Relaxed structures from a DFT study of a recoiling S atom in WS2; 2H polytype, bonded to 3 W, 150-atom cell at 0 K, at r2SCAN+rVV10's lattice, 47° from pointing at a bonded neighbour, on a line that passes 0.2 Å from the S atom 3.1 Å ahead

They can include metastable forms, forms that only their symmetry keeps from distorting, and reference structures, such as a clean host or a free molecule. Many lattices were held, and may come from another functional. Learned potentials proposed many of the starting structures, and made any amorphous part.

A supercell after a recoil (100 S and 50 W atoms), relaxed in r2SCAN:
150
Lattice="6.3462 5.4959 -12.4532 1.5865 8.2439 12.4532 15.8654 0 0" pbc="T T T"
S 7.944 6.411 -10.84
S 11.119 6.411 -10.835
S 14.29 6.389 -10.814
S 17.457 6.367 -10.797
S 20.629 6.389 -10.822
W 7.943 4.578 -9.274
W 11.113 4.58 -9.267
W 9.531 7.326 -9.272
W 12.7 7.328 -9.269
W 15.87 7.331 -9.265
W 19.048 7.329 -9.27
W 22.223 7.326 -9.277
W 14.288 4.588 -9.209
W 17.459 4.578 -9.173
W 20.632 4.586 -9.22
S 6.382 3.678 -7.683
S 9.526 3.666 -7.713
S 12.673 3.679 -7.673
S 7.946 6.408 -7.722
S 11.112 6.41 -7.713
S 14.279 6.443 -7.692
S 20.643 6.439 -7.704
S 17.46 6.457 -7.686
S 15.85 3.754 -7.567
S 19.073 3.75 -7.576
S 6.395 7.301 -4.821
S 19.063 7.277 -4.78
S 17.443 10.082 -4.763
S 20.682 10.082 -4.78
S 17.457 4.537 -4.654
S 4.774 4.552 -4.701
S 7.968 4.585 -4.665
S 9.534 7.297 -4.665
S 15.852 7.29 -4.698
S 7.964 10.078 -4.702
S 14.245 10.08 -4.679
S 11.122 4.574 -4.609
S 14.281 4.563 -4.613
S 12.686 7.309 -4.629
S 11.111 10.071 -4.636
W 4.851 6.427 -3.247
W 7.878 6.445 -3.167
W 17.479 6.398 -3.162
W 6.378 9.076 -3.246
W 15.863 9.149 -3.183
W 19.079 9.138 -3.247
W 3.197 3.677 -3.087
W 6.366 3.689 -3.108
W 9.525 3.676 -3.062
W 15.881 3.661 -3.059
W 11.101 6.404 -3.061
W 14.292 6.409 -3.081
W 9.507 9.132 -3.108
W 12.694 9.149 -3.084
W 12.701 3.662 -3.044
S 19.153 7.3 -1.717
S 20.705 9.996 -1.716
S 17.45 10.082 -1.716
S 4.82 4.68 -1.582
S 15.923 7.348 -1.575
S 7.875 9.976 -1.581
S 14.316 10.058 -1.56
S 9.525 1.827 -1.514
S 12.693 1.811 -1.499
S 15.875 1.827 -1.492
S 3.197 1.854 -1.502
S 6.366 1.859 -1.523
S 11.103 4.583 -1.488
S 14.3 4.592 -1.498
S 17.485 4.615 -1.535
S 7.896 4.66 -1.548
S 9.432 7.323 -1.547
S 12.702 7.329 -1.511
S 11.092 10.046 -1.523
S 18.997 9.174 0.245
S 6.338 3.681 1.638
S 9.517 3.661 1.614
S 12.708 3.66 1.611
S 15.892 3.68 1.633
S 11.112 6.422 1.613
S 9.506 9.165 1.636
S 12.722 9.167 1.639
S 11.117 11.904 1.617
S 3.185 3.694 1.658
S 7.899 6.435 1.66
S 14.325 6.436 1.657
S 17.504 6.453 1.749
S 6.298 9.172 1.749
S 20.618 11.849 1.747
S 7.917 11.89 1.655
S 14.313 11.893 1.664
S 4.728 6.454 1.751
S 15.93 9.179 1.754
S 17.472 11.848 1.754
S 19.044 9.159 2.106
W 4.777 4.579 3.241
W 7.941 4.579 3.19
W 11.113 4.581 3.164
W 14.287 4.578 3.184
W 17.454 4.577 3.237
W 9.528 7.329 3.189
W 12.696 7.329 3.188
W 7.946 10.068 3.238
W 11.113 10.076 3.184
W 14.28 10.07 3.244
W 6.352 7.329 3.286
W 15.874 7.329 3.28
W 19.049 7.252 3.427
W 17.393 10.114 3.435
W 20.699 10.112 3.424
S 9.536 3.67 4.736
S 12.692 3.668 4.73
S 11.113 6.402 4.735
S 3.182 3.631 4.773
S 6.376 3.642 4.762
S 15.853 3.641 4.751
S 7.98 6.39 4.774
S 14.247 6.389 4.768
S 9.555 9.152 4.76
S 12.669 9.151 4.761
S 4.83 6.347 4.886
S 17.398 6.346 4.88
S 6.442 9.14 4.884
S 15.783 9.135 4.886
S 19.049 9.16 4.962
S 3.186 7.327 7.838
S 6.337 7.333 7.828
S 15.905 7.348 7.798
S 9.499 7.357 7.773
S 12.718 7.362 7.752
S 4.767 10.066 7.839
S 7.939 10.075 7.817
S 11.119 10.095 7.822
S 14.296 10.088 7.839
S 17.466 10.069 7.847
W 11.115 6.424 9.268
W 14.304 6.399 9.289
W 1.587 6.385 9.366
W 4.764 6.399 9.391
W 7.941 6.408 9.351
W 3.186 9.153 9.406
W 6.36 9.163 9.391
W 9.53 9.166 9.368
W 12.702 9.154 9.37
W 15.877 9.151 9.393
S 6.369 7.315 10.938
S 9.554 7.307 10.892
S 12.704 7.274 10.875
S 15.852 7.284 10.916
S 3.166 7.297 10.95
